formula; symmetry; system; method; net magnetic moment μ [μ_B/atom]
Fe2Ni2O; Cmmm; ε_[001] = +1.5%, uniaxial; DFT (PBE); 1.5